Simulation summary

Crystal & Space group & Method & Result \\
\hline
BiAlSe3 & Ama2, #40 & r²SCAN+rVV10 & Bi-site V_zz -3.99 ×10²¹ V/m²; EFG asymmetry (Bi) 0.71; magnitude of the Bi quadrupole coupling constant 40.7 MHz; highest nuclear quadrupole resonance frequency of bismuth 6.50 MHz; Al-site V_zz -2.03 ×10²¹ V/m²; EFG asymmetry (Al) 0.43 \\
Ag3Au4Ga & I4/mmm & r2SCAN & Ga-site V_zz -0.23 ×10²¹ V/m²; EFG asymmetry (Ga) 0.00; magnitude of the Ga quadrupole coupling constant 0.959 MHz; highest nuclear quadrupole resonance frequency of gallium 0.479 MHz \\
Hf2V3Ru & R-3m, #166 & r2SCAN & Hf-site V_zz -5.43 ×10²¹ V/m²; EFG asymmetry (Hf) 0.00; magnitude of the Hf quadrupole coupling constant 443 MHz; highest nuclear quadrupole resonance frequency of hafnium 94.9 MHz; V-site V_zz -0.57 ×10²¹ V/m²; EFG asymmetry (V) 0.85 \\
CoPtS4 & C2/m & r²SCAN+rVV10 & Co-site V_zz 2.89 ×10²¹ V/m²; EFG asymmetry (Co) 0.36; magnitude of the Co quadrupole coupling constant 29.4 MHz; highest nuclear quadrupole resonance frequency of cobalt 6.20 MHz \\
Ba2FeO4 & Pnma, #62 & r²SCAN+U & Fe-site V_zz 3.13 ×10²¹ V/m²; EFG asymmetry (Fe) 0.22 \\
Y2Nb4Ga3C3 & C2/c & r2SCAN & Y-site V_zz 4.31 ×10²¹ V/m²; EFG asymmetry (Y) 0.48 \\
Sr2RhPd3Bi4 & P-4m2, #115 & r²SCAN+rVV10 & Sr-site V_zz -0.40 ×10²¹ V/m²; EFG asymmetry (Sr) 0.40; magnitude of the Sr quadrupole coupling constant 2.97 MHz; highest nuclear quadrupole resonance frequency of strontium 0.488 MHz; Rh-site V_zz 0.93 ×10²¹ V/m²; EFG asymmetry (Rh) 0.00 \\
Tl3CrSb2Te6 & C2/m, #12 & r²SCAN+rVV10 & Cr-site V_zz 0.48 ×10²¹ V/m²; EFG asymmetry (Cr) 0.33; magnitude of the Cr quadrupole coupling constant 1.73 MHz; highest nuclear quadrupole resonance frequency of chromium 0.881 MHz; Sb-site V_zz 0.69 ×10²¹ V/m²; EFG asymmetry (Sb) 0.42 \\